compound; symmetry; theory; lowest optical phonon at the zone centre (negative if imaginary) [cm⁻¹]
EuMg2Au; Cmcm; HSEsol; 50.55